Calculated properties

Formula & Case & Method & Remark & Result \\
\hline
reaction AlH2(dmap)* → AlH2* + dmap* on Al-terminated θ-CuAl2(001) & dmap: 1-dimethylamino-2-propoxide & harmonic transition-state theory on optB88-vdW//rev-vdW-DF2 & the same calculation in rev-vdW-DF2 missed its lab check on barriers; DFT didn't follow the whole path & log10 of the forward rate constant in s⁻¹ at 200 °C 0.7; log10 of the forward rate constant in s⁻¹ at 300 °C 3.0; log10 of the forward rate constant in s⁻¹ at 400 °C 4.5; log10 of the reverse reaction rate per site in s⁻¹ at unit coverages and 300 °C 5.0; log10 of the reactive sticking probability at 300 °C 0.0 \\
formation of Mo(NH)* and PF$_3$* from Mo(NH)(PF$_3$)* on the Mo/N-terminated (001) facet of β-phase Mo$_2$N & - & harmonic transition-state theory on r2SCAN+rVV10//rev-vdW-DF2 & the same calculation in rev-vdW-DF2 missed its lab check on barriers; an earlier saddle may be higher; no saddle was found on the path; further bonds break past the saddle & log10 of the forward rate constant in s⁻¹ at 200 °C 5.4; log10 of the forward rate constant in s⁻¹ at 300 °C 6.9; log10 of the forward rate constant in s⁻¹ at 400 °C 8.0 \\
*Si(CH$_3$)(OC(CF$_3$)(CHC(CF$_3$)(O))) → *SiOC(CF$_3$)(CHC(CF$_3$)(O)) + *CH$_3$ step on ruthenium (0001) & - & harmonic transition-state theory on r2SCAN+rVV10//rev-vdW-DF2 & the same calculation in rev-vdW-DF2 missed its lab check on barriers & log10 of the forward rate constant in s⁻¹ at 200 °C 1.1; log10 of the forward rate constant in s⁻¹ at 300 °C 3.1; log10 of the forward rate constant in s⁻¹ at 400 °C 4.5; log10 of the reverse reaction rate per site in s⁻¹ at unit coverages and 300 °C 5.4 \\
the reaction MoOBr3* → MoBr3* + O* on Mo(111) & - & harmonic transition-state theory on RPBE//rev-vdW-DF2 & only an estimate, as no saddle converged; further bonds break past the saddle & log10 of the forward rate constant in s⁻¹ at 200 °C 10.4; log10 of the forward rate constant in s⁻¹ at 300 °C 10.8; log10 of the forward rate constant in s⁻¹ at 400 °C 11.0; log10 of the reverse reaction rate per site in s⁻¹ at unit coverages and 300 °C -1.1 \\
surface reaction SiClN(CH$_3$)$_2$(a) → SiN(CH$_3$)$_2$(a) + Cl(a) on the Si termination of hexagonal MoSi$_2$(10-11) & - & harmonic transition-state theory on RPBE//rev-vdW-DF2 & - & log10 of the forward rate constant in s⁻¹ at 200 °C 9.2; log10 of the forward rate constant in s⁻¹ at 300 °C 10.0; log10 of the forward rate constant in s⁻¹ at 400 °C 10.5; log10 of the reverse reaction rate per site in s⁻¹ at unit coverages and 300 °C 5.0 \\
cyclo[C(CH$_2$CH$_3$)(SiH$_2$)CHCHCHCH]* → cyclo[C(CH$_2$CH$_3$)(SiH)CHCHCHCH]* + H* on Ni-terminated δ-Ni$_2$Si(100) (axes b < a < c) & - & harmonic transition-state theory on optB88-vdW//rev-vdW-DF2 & the same calculation in rev-vdW-DF2 missed its lab check on barriers & log10 of the forward rate constant in s⁻¹ at 200 °C 11.2; log10 of the forward rate constant in s⁻¹ at 300 °C 11.6; log10 of the forward rate constant in s⁻¹ at 400 °C 12.0; log10 of the reverse reaction rate per site in s⁻¹ at unit coverages and 300 °C 11.7 \\
the reaction AlH(CH3)2Cl* + NiCl* → Al(CH3)2Cl* + NiHCl* on Al/Ni-terminated NiAl(110) & - & harmonic transition-state theory on r2SCAN+rVV10//rev-vdW-DF2 & the same calculation in rev-vdW-DF2 missed its lab check on barriers; only an estimate, as no saddle converged & log10(k$_f$/s⁻¹) at 200 °C, per site at unit coverages 13.0; log10(k$_f$/s⁻¹) at 300 °C, per site at unit coverages 13.1; log10(k$_f$/s⁻¹) at 400 °C, per site at unit coverages 13.1; log10 of the reverse reaction rate per site in s⁻¹ at unit coverages and 300 °C 4.8 \\
the reaction RuO2* → RuO* + O* on Al-terminated RuAl(100) & - & harmonic transition-state theory on optB88-vdW//rev-vdW-DF2 & the same calculation in rev-vdW-DF2 missed its lab check on barriers; an earlier saddle may be higher; only an estimate, as no saddle converged & log10 of the forward rate constant in s⁻¹ at 200 °C 7.4; log10 of the forward rate constant in s⁻¹ at 300 °C 8.3; log10 of the forward rate constant in s⁻¹ at 400 °C 8.9; log10 of the reverse reaction rate per site in s⁻¹ at unit coverages and 300 °C 7.9; log10 of the reactive sticking probability at 300 °C 0.0 \\
the reaction BF3* → BF2* + F* on Rh(211) & - & harmonic transition-state theory on RPBE//rev-vdW-DF2 & the reactant is unbound in this method, so this means little & log10 of the forward rate constant in s⁻¹ at 200 °C 1.9; log10 of the forward rate constant in s⁻¹ at 300 °C 3.5; log10 of the forward rate constant in s⁻¹ at 400 °C 4.7 \\
the reaction HCO* → CO* + H* on Ni/Si-terminated NiSi(010) (axes b < a < c) & - & harmonic transition-state theory on r2SCAN+rVV10//rev-vdW-DF2 & the same calculation in rev-vdW-DF2 missed its lab check on barriers & log10 of the forward rate constant in s⁻¹ at 200 °C 1.5; log10 of the forward rate constant in s⁻¹ at 300 °C 3.6; log10 of the forward rate constant in s⁻¹ at 400 °C 5.1; log10 of the reverse reaction rate per site in s⁻¹ at unit coverages and 300 °C 5.1 \\
C$_2$H$_4$* → CH$_2$CH* + H* on Ir(111) already carrying 3.9 × 10¹⁴ CH$_3$C/cm² & in-plane cell area 1.03 nm² & harmonic transition-state theory on r2SCAN+rVV10//rev-vdW-DF2 & the same calculation in rev-vdW-DF2 missed its lab check on clean surfaces' barriers & log10 of the forward rate constant in s⁻¹ at 200 °C 9.5; log10 of the forward rate constant in s⁻¹ at 300 °C 10.0; log10 of the forward rate constant in s⁻¹ at 400 °C 10.4; log10 of the reverse reaction rate per site in s⁻¹ at unit coverages and 300 °C 7.6 \\
CCO* → C2* + O* on Pt(111) & - & harmonic transition-state theory on r2SCAN+rVV10//rev-vdW-DF2 & the same calculation in rev-vdW-DF2 missed its lab check on barriers & log10 of the forward rate constant in s⁻¹ at 200 °C -27.1; log10 of the forward rate constant in s⁻¹ at 300 °C -20.3; log10 of the forward rate constant in s⁻¹ at 400 °C -15.5; log10 of the reverse reaction rate per site in s⁻¹ at unit coverages and 300 °C -1.9 \\
HCOOH* + Cl* → HCOO* + HCl* on Cu(111) & - & harmonic transition-state theory on optB88-vdW//rev-vdW-DF2 & the same calculation in rev-vdW-DF2 missed its lab check on barriers & log10(k$_f$/s⁻¹) at 200 °C, per site at unit coverages 7.0; log10(k$_f$/s⁻¹) at 300 °C, per site at unit coverages 8.1; log10(k$_f$/s⁻¹) at 400 °C, per site at unit coverages 8.8; log10 of the reverse reaction rate per site in s⁻¹ at unit coverages and 300 °C 12.2 \\
dissociation of adsorbed PH$_2$ into adsorbed PH and an adsorbed H atom on Si-terminated IrSi(011) (axes b < a < c) & - & harmonic transition-state theory on RPBE//rev-vdW-DF2 & - & log10 of the forward rate constant in s⁻¹ at 200 °C 7.2; log10 of the forward rate constant in s⁻¹ at 300 °C 8.3; log10 of the forward rate constant in s⁻¹ at 400 °C 9.0; log10 of the reverse reaction rate per site in s⁻¹ at unit coverages and 300 °C 7.1 \\
bond scission step SiCl$_2$OCH(CH$_2$N(CH$_3$)$_2$)(CH$_3$)* → SiClOCH(CH$_2$N(CH$_3$)$_2$)(CH$_3$)* + Cl* on the Si termination of NiSi$_2$(111) & - & harmonic transition-state theory on RPBE//rev-vdW-DF2 & - & log10 of the forward rate constant in s⁻¹ at 200 °C 4.4; log10 of the forward rate constant in s⁻¹ at 300 °C 6.0; log10 of the forward rate constant in s⁻¹ at 400 °C 7.1; log10 of the reverse reaction rate per site in s⁻¹ at unit coverages and 300 °C 7.9 \\
dissociation of (CH3)2NNH2* into CH3N(CH3)NH* and H* on N-terminated ε-TaN(10-11) & - & harmonic transition-state theory on RPBE//rev-vdW-DF2 & - & log10 of the forward rate constant in s⁻¹ at 200 °C 9.7; log10 of the forward rate constant in s⁻¹ at 300 °C 10.2; log10 of the forward rate constant in s⁻¹ at 400 °C 10.6; log10 of the reverse reaction rate per site in s⁻¹ at unit coverages and 300 °C -0.4; log10 of the reactive sticking probability at 300 °C -0.7 \\